First-principles data

YRh6Ge4 (P-6m2)
functional: r2SCAN, for the best-conducting or the mean polarisation
lowest plasmon energy (best-conducting or mean polarization): 19.83 eV

Pt2ZrSc (Fm-3m)
functional: r2SCAN, for the best-conducting or the mean polarisation
lowest plasmon energy (best-conducting or mean polarization): 2.60 eV

BaSb2Te5 (P4/mmm)
functional: r2SCAN, for the best-conducting or the mean polarisation
lowest plasmon energy (best-conducting or mean polarization): 4.43 eV

CdLa2H2 (I4/mmm), wavelength: 633, thickness: 10
functional: r2SCAN, for the best-conducting or the mean polarisation
lowest plasmon energy (best-conducting or mean polarization): 1.01 eV

Ti2PNCl2 (P-3m1)
functional: r2SCAN, for the best-conducting or the mean polarisation
lowest plasmon energy (best-conducting or mean polarization): 9.97 eV

BaPd2P4 (I4/mmm)
functional: r2SCAN+rVV10, for the best-conducting or the mean polarisation
lowest plasmon energy (best-conducting or mean polarization): 14.14 eV

NiSiTe (F-43m), wavelength: 633, thickness: 10
functional: PBEsol, for the best-conducting or the mean polarisation
remark: above a zero of ε1 at 0.13 eV that is too damped to count
lowest plasmon energy (best-conducting or mean polarization): 18.16 eV

SrPt (Cmcm)
functional: r2SCAN, for the best-conducting or the mean polarisation
lowest plasmon energy (best-conducting or mean polarization): 6.78 eV

ZnCd2Li2 (R-3m), wavelength: 250, thickness: 10
functional: PBEsol, for the best-conducting or the mean polarisation
lowest plasmon energy (best-conducting or mean polarization): 9.43 eV

Hf2BSe (P63/mmc), wavelength: 633, thickness: 10
functional: r2SCAN, for the best-conducting or the mean polarisation
lowest plasmon energy (best-conducting or mean polarization): 20.48 eV

Ni2Ge (Pnma)
functional: r2SCAN, for the best-conducting or the mean polarisation
lowest plasmon energy (best-conducting or mean polarization): 20.31 eV

AgCuBa (P-6m2), wavelength: 633, thickness: 10
functional: r2SCAN, for the best-conducting or the mean polarisation
lowest plasmon energy (best-conducting or mean polarization): 5.88 eV